amorphous InGaZnO4 (cooled at 3 K/ps), Ga atom (bonded to 4 O; 3.87 Å from the defect) (the higher in coupling of 2 such) at interstitial H (charge -1; as H on metal; nearest metals Zn at 1.8 Å, In at 1.9 Å, Zn at 2.5 Å, In at 3.4 Å and Zn at 3.5 Å)
functional: HSE06 on r²SCAN geometries
remark: such values missed their lab check; a learned potential made the glass; usually not the lowest form at this charge; includes a lasting rearrangement of the glass; the sign means little, as η is near 1
quadrupole coupling C_Q of ⁷¹Ga: -17.4 MHz